First-principles data

Task: estimate the TASK result for the (001) surface of cerium orthoniobate [I4_1/a] (5.6 Å thin film).
Answer: net magnetization 0.17 μ_B/atom

Q: What does PET-OMat-S (machine-learned potential) give for the (001) surface of β-iron monoboride [Pnma] (7.9 Å thin film)?
A: The surface energy is 2.84 J/m2.

Task: estimate the r2SCAN result for the (100) surface of Y2RhAl4Ge2 [I4/mmm] (6.2 Å film).
Answer: work function 4.10 eV

Q: What does r2SCAN give for a neutral H interstitial in FeCo2PtN [P4/mmm] (30-atom cell, from the pure elements)?
A: The formation energy E_f is 0.44 eV.

Q: What does HSE06 give for a neutral platinum vacancy in Pt2CuAl [Pmmm] (32 atoms/cell)?
A: The electronic density of states near the Fermi level (within about 0.4 eV) is 0.200 states/eV per atom.

Task: estimate the r2SCAN+SOC result for substitutional silicon on the indium site (next to 4 N) in In4N3As [Cm] (1/16 substitution).
Answer: electronic density of states near the Fermi level (within about 0.4 eV) 0.105 states/eV per atom

Task: estimate the LDA result for an isolated sheet of PbCdI4 [C2/m] (2 layers thick).
Answer: calculated band gap Eg 2.00 eV

Q: What does OFR2 give for substitutional mercury on the gallium site in Sc6Ga2N [Fm-3m] (1/8 substitution) (remark: doubtful: it includes the strain energy of another functional's geometry)?
A: The substitution energy E_sub is 0.09 eV.

Task: estimate the PBEsol result for a (110) film of Ti2CO (about 8 Å thick, with Mn for the outermost Ti).
Answer: net magnetization 0.29 μ_B/atom

Task: estimate the PBEsol result for Y6RuGa2 [P-62m].
Answer: formation energy -0.41 eV/atom

Task: estimate the HSE06 result for a neutral tungsten-on-hafnium antisite defect (site 1 of 2) in Hf2WIrO8 [Cmm2] (24-atom supercell, elemental reference states) (remark: doubtful: it includes the strain energy of another functional's geometry).
Answer: formation energy E_f 6.42 eV

Task: estimate the r2SCAN+rVV10 result for substitutional silver on the nickel site (12-fold site) in TiNi5Si [P4/mmm] (1/20 substitution).
Answer: substitution energy E_sub 1.79 eV

Task: estimate the PBEsol result for a neutral C vacancy (next to 1 Ge and 3 Si) in Ge6Si5C3 [Cm] (28-atom cell).
Answer: electronic density of states near the Fermi level (within about 0.4 eV) 0.172 states/eV per atom

Q: What does HSE06 give for substitutional calcium on the magnesium site in MgSc3Ir2 [P4/mmm] (1/4 substitution)?
A: The substitution energy E_sub is 0.75 eV.

Task: estimate the r2SCAN+rVV10 result for substitutional aluminum on the nickel site in BaNi2As2O8 [R-3] (1/8 substitution) (remark: doubtful: it includes the strain energy of another functional's geometry).
Answer: substitution energy E_sub -2.94 eV

Q: What does r2SCAN+SOC give for Ba substituting for Ca in CaPdBN [P4/nmm] (1 in 16) (remark: doubtful: it includes the strain energy of another functional's geometry)?
A: The substitution energy E_sub is 1.16 eV.